Simulation summary

We ran rev-vdW-DF2 on a sheet of SbVS4 (P2/m, monoclinic) (thickness 1 layer) and found that its formation energy is -0.5 eV/atom.
We ran r2SCAN meta-GGA on the Ru(Ir) defect in Ti3Ir2Si3 (Cmcm, orthorhombic) (site fraction 1/12) and found that its substitution energy is 0.6 eV.
We ran optB86b-vdW on the Si(i)^0 defect in Na4BeAlSi4O12Cl (I-4, tetragonal) (46-atom cell, chemical potentials of the pure elements) (remark: doubtful: it includes the strain energy of another functional's geometry) and found that its formation energy is 4.2 eV.
We ran r2SCAN meta-GGA on MnCdAl4O8 (F-43m, cubic) and found that its bulk modulus is 201 GPa.
We ran DFT-LDA on a sheet of TiSn4Se10 (C2/m, monoclinic) (2L) and found that its electron affinity is 5.8 eV.
We ran N12 on the Na(Ba) defect in Ba3NiO4 (R-3c, rhombohedral) (site fraction 1/12) (remark: doubtful: it includes the strain energy of another functional's geometry) and found that its substitution energy is 3.0 eV.
We ran rSCAN on Ba3TiFe2O9 (P-3m1) and found that its largest spin moment on one atom is 3.441 μB.
We ran HISS+SOC on the (010) surface of Cd3STe2 (Imm2) (13.3 Å film) and found that its electron affinity is 3.9 eV.
We ran MACE-MPA-0 (machine-learned potential) on MgAg2GeS4 (Pmn2_1, orthorhombic) and found that its shear modulus (Hill average) is 15.49 GPa, its Young's modulus (Hill average) is 42.24 GPa and its Poisson's ratio (Hill average) is 0.363.
When TiPtPdAu (I-4m2, tetragonal) is calculated with DFT (PBEsol), the elastic Debye temperature is 326.5 K.
We ran r2SCAN meta-GGA on the Al(Cd) defect in chalcopyrite CdSnAs2 (site fraction 1/8) (remark: doubtful: the k-mesh, or the interpolation on it, may be too coarse) and found that its lattice constant a is 6.167 Å, its lattice constant c is 11.88 Å and its change in volume per atom is -0.815 %.
When a neutral Ti vacancy (site 1 of 3) in Ti5Ta2Pd (Fmm2) (32-atom cell) is calculated with DFT (PBEsol), the density of states within about 0.4 eV of the Fermi level is 1.381 states/eV per atom.
We ran r2SCAN meta-GGA on a neutral Cu vacancy in CaCu2P2 (I4/mmm) (25-atom cell) and found that its density of states within about 0.4 eV of the Fermi level is 0.177 states/eV per atom.
When the (10-11) surface of Sn3As2S6 (P-3) (13.2 Å film) is calculated with HSE06 hybrid DFT, the mean distance to the nearest neighbour is 2.372 Å, the distance between the film's outermost nuclei is 11.27 Å and the shortest distance between two atoms is 2.193 Å.
We ran DFT (PBEsol) on Zn2SnGeP4 (I-4, tetragonal) and found that its density is 4.405 g/cm³, its mean distance to the nearest neighbour is 2.368 Å, its lattice constant a is 5.526 Å, its lattice constant c is 11.01 Å and its mean distance from Zn to its 4 nearest neighbours is 2.357 Å.
We ran MS-PBEl on Ca2Cu3O5 (Cmmm, orthorhombic) (remark: doubtful: it includes the strain energy of another functional's geometry) and found that its formation energy is -1.5 eV/atom.